r2SCAN+rVV10 run on Ca2SnBi2 (P6_3/mmc, no. 194) finished: average Ca Bader charge = 1.40 e, average Sn Bader charge = -0.33 e, average Bi Bader charge = -1.23 e
r²SCAN run on NaMn2Se3 (P-3m1, no. 164) finished: cell volume per atom = 20.9 Å^3/atom
r2SCAN+U+rVV10 run on LiTl2VCl6 (C2/m, no. 12) finished: average vanadium spin moment with its induced spin polarisation included = 2 μB
r²SCAN run on Cu3Au8Zn2 (Cmmm, no. 65) finished: small-sphere absorption in water over the 400–700 nm range = 25 μm²/μm³, small-sphere absorption in water over the 700–1350 nm range = 2.4 μm²/μm³
HSE run on SrCu3O4 (Cmmm) finished: theoretical minimum direct energy gap = 3.36 eV
r2SCAN+rVV10 run on BaSrCdBiSb (Cmc2_1, no. 36) finished: magnitude of the Sr quadrupole coupling constant = 21.4 MHz, maximum strontium nuclear quadrupole resonance (NQR) frequency = 3.56 MHz, electric field gradient Vzz at Cd = -4.38 ×10²¹ V/m², asymmetry parameter of the electric field gradient at Cd = 0.66, electric field gradient Vzz at Bi = -48.4 ×10²¹ V/m², asymmetry parameter of the electric field gradient at Bi = 0.82
r²SCAN run on Ag4Au8Ga (Pmm2) finished: L* (CIELAB colour) = 93, a* (CIELAB colour) = -5, color parameter b* = 23, chroma C* = 23
r²SCAN run on PdSbAs (P2_13, no. 198) finished: average Bader volume of Pd = 18.5 Å³, average Bader volume of Sb = 22.8 Å³, average Bader volume of As = 20.7 Å³